DFT results

PBEsol + Landauer transport predicts that intergranular N in hcp Ru (Σ7 (0001) twist boundary) (interstitial occupancy, solute areal density of 0.75×10¹⁴ cm⁻²) (remark: the same calculation in r2SCAN missed its lab check on pure metals' clean boundaries; the solute changed the boundary's structure; may not be converged) has a specific resistance added to the clean boundary's of -0.026 fΩ m², a specific resistance of 0.599 fΩ m², a mean electron reflection probability of 50.1 % and a Landauer conductance per area of 0.8361 ×10¹⁵ S/m². r2SCAN + Landauer transport gives C at the asymmetric 31° grain boundary (-5 -3 4)/(-3 2 1) in θ-CuAl2 (putative ground state, 3.63 solutes/nm²) (remark: this method missed its lab check on pure metals' clean boundaries; the solute changed the boundary's structure; a lower structure may exist) a specific resistance added to the clean boundary's of 0.234 fΩ m², a specific resistance of 1.23 fΩ m², a mean electron reflection probability (incident from the (-5 -3 4) grain) of 54.6 %, a mean electron reflection probability (incident from the (-3 2 1) grain) of 53.1 % and a Landauer conductance per area of 0.4370 ×10¹⁵ S/m². PBEsol + Landauer transport gives P at the Σ3(111)[11̄0] symmetric tilt CTB of fcc Ir (substitutional at Ir site, 3.12 solute atoms/nm²) (remark: the same calculation in r2SCAN missed its lab check on pure metals' clean boundaries; may not be converged) a specific resistance added to the clean boundary's of 0.293 fΩ m², a specific resistance of 0.390 fΩ m², a mean electron reflection probability of 42.7 % and a Landauer conductance per area of 1.095 ×10¹⁵ S/m². PBEsol + Landauer transport predicts that H solute at the Σ9 (114)[11̄0] STGB in bcc Mo (interstitial occupancy, solute areal density of 1.19×10¹⁴ cm⁻²) (remark: the same calculation in r2SCAN missed its lab check on pure metals' clean boundaries) has a specific resistance added to the clean boundary's of -0.023 fΩ m², a specific resistance of 0.818 fΩ m², a mean electron reflection probability of 50.9 % and a Landauer conductance per area of 0.6226 ×10¹⁵ S/m². PBEsol + Landauer transport gives interstitial B at the (112)[1-10] symmetric tilt grain boundary in C11b MoSi2 (GB solute coverage = 2.44 atoms nm⁻²) (remark: the same calculation in r2SCAN missed its lab check on pure metals' clean boundaries; may not be converged; sensitive to the cell, as the crystal has few channels) a specific resistance added to the clean boundary's of -3.2 fΩ m², a specific resistance of 10.5 fΩ m², a mean electron reflection probability of 60.2 % and a Landauer conductance per area of 0.05749 ×10¹⁵ S/m². LAK + Landauer transport gives Ru-site Ta in the Σ5 (310)/[001] symmetric tilt GB of RuAl with the CsCl structure (GB solute coverage = 3.55 atoms nm⁻²) (remark: the same calculation in r2SCAN missed its lab check on pure metals' clean boundaries; may not be converged) a specific resistance added to the clean boundary's of 0.63 fΩ m², a specific resistance of 3.20 fΩ m², a mean electron reflection probability of 80.6 % and a Landauer conductance per area of 0.2521 ×10¹⁵ S/m². PBEsol + Landauer transport predicts that Cl substituting for Co at the Σ9 (221)[1-10] symmetric tilt grain boundary in fluorite CoSi2 (0.79 solute atoms per nm²) (remark: the same calculation in r2SCAN missed its lab check on pure metals' clean boundaries; may not be converged) has a specific resistance added to the clean boundary's of -0.14 fΩ m², a specific resistance of 1.76 fΩ m², a mean electron reflection probability of 59.0 % and a Landauer conductance per area of 0.3361 ×10¹⁵ S/m². PBEsol + Landauer transport predicts that C at the Σ13 (320)[001] symmetric tilt grain boundary in fcc Cu (interstitial, 1.45 solute atoms per nm²) (remark: the same calculation in r2SCAN missed its lab check on pure metals' clean boundaries; may not be converged) has a specific resistance added to the clean boundary's of 0.179 fΩ m², a specific resistance of 0.295 fΩ m², a mean electron reflection probability of 25.6 % and a Landauer conductance per area of 0.8682 ×10¹⁵ S/m². PBEsol + Landauer transport gives P replacing Si at a (011) twin boundary in NiSi (MnP-type) (GB solute coverage = 3.01 atoms nm⁻²) (remark: the same calculation in r2SCAN missed its lab check on pure metals' clean boundaries; may not be converged) a specific resistance added to the clean boundary's of 0.020 fΩ m², a specific resistance of 1.80 fΩ m², a mean electron reflection probability of 50.7 % and a Landauer conductance per area of 0.2812 ×10¹⁵ S/m². PBEsol + Landauer transport predicts that Ni at the Σ3 (111)[11̄0] STGB of W (bcc) (interstitial occupancy, solute areal density of 5.75×10¹⁴ cm⁻²) (remark: the same calculation in r2SCAN missed its lab check on pure metals' clean boundaries; may not be converged) has a specific resistance added to the clean boundary's of -0.48 fΩ m², a specific resistance of 0.932 fΩ m², a mean electron reflection probability of 46.4 % and a Landauer conductance per area of 0.4978 ×10¹⁵ S/m². r2SCAN + Landauer transport predicts that cobalt on the Al sublattice at the Σ5 (210)[001] symmetric tilt grain boundary in L1₂-ordered Al₃Sc (GB solute coverage = 2.68 atoms nm⁻²) (remark: this method missed its lab check on pure metals' clean boundaries; may not be converged) has a specific resistance added to the clean boundary's of 1.05 fΩ m², a specific resistance of 2.59 fΩ m², a mean electron reflection probability of 59.8 % and a Landauer conductance per area of 0.2314 ×10¹⁵ S/m². PBEsol + Landauer transport predicts that S substituting for Ni at the Σ3 (112)[11̄0] symmetric tilt grain boundary in CsCl-type NiAl (GB solute coverage = 2.49 atoms nm⁻²) (remark: the same calculation in r2SCAN missed its lab check on pure metals' clean boundaries; may not be converged) has a specific resistance added to the clean boundary's of 0.496 fΩ m², a specific resistance of 0.776 fΩ m², a mean electron reflection probability of 44.9 % and a Landauer conductance per area of 0.5789 ×10¹⁵ S/m².